First-principles data

compound & space group & system & method & remark & result \\
\hline
tetragonal STO & - & titanium–oxygen divacancy (V$_{\mathrm{Ti}}$–V$_{\mathrm{O}}$), charge -1, spin 1/2, on the O site with 4 Sr and 2 Ti at a mean 2.49 Å, about C1 symmetry, nucleus: O with 2 Ti at 1.88 to 2.08 Å and 2 Sr at 2.74 to 2.75 Å, 2.32 Å from the atom with the most spin & r2SCAN on HSE06 geometries & this charge is never the stable one; some of the distortion may be the host's own; in a test radical the isotropic part was over 25% off the all-electron value & a$_{iso}$(¹⁷O) -56.0 MHz; ¹⁷O anisotropic hfi parameter (A∥ − a)/2 -42.2 MHz \\
InGaZnO$_4$ (IGZO) & P2/m, no. 10 & In vacancy next to W on the In site (V$_{\mathrm{In}}$–W$_{\mathrm{In}}$), Ga and Zn ordered in rows, charge +1, spin 1/2, on the In site with 6 O at a mean 2.19 Å and the In site with 6 O at a mean 2.19 Å, about C1 symmetry, nucleus: O with 1 Zn at 2.02 Å and 2 In at 2.22 to 2.23 Å, with the most spin & HSE06 hybrid DFT & - & a$_{iso}$(¹⁷O) -50.4 MHz; ¹⁷O anisotropic hfi parameter (A∥ − a)/2 -133 MHz; ¹⁷O quadrupole coupling constant -14.6 MHz; asymmetry parameter η 0.02; spin density integrated over the atom's Voronoi cell 0.929 electrons; PAW-sphere s spin population of the atom 0.013 electrons \\